First-principles data

At the PBEsol level, hexagonal InKO2 in P63/mmc, No. 194 shows a Hill-averaged shear modulus G_H of 50.08 GPa, a Hill Young's modulus E_H of 128.1 GPa, a second-order elastic constant C11 of 187.8 GPa, a second-order elastic constant C12 of 74.36 GPa and a second-order elastic constant C13 of 45.72 GPa.
According to SevenNet-l3i5 (machine-learned potential), orthorhombic In3AlO4 in Amm2, No. 38 has a Hill-averaged shear modulus G_H of 19.20 GPa, a Hill Young's modulus E_H of 52.72 GPa, a maximum zone-centre vibrational frequency of the computational cell of 605.4 cm^-1, an enthalpy of mixing ΔH_mix from the I4/mmm end members InO and AlO of -54.03 meV atom⁻¹, a polycrystalline Poisson's ratio ν (Hill average) of 0.373 and an isotropic aggregate V_P of 4.314 km/s.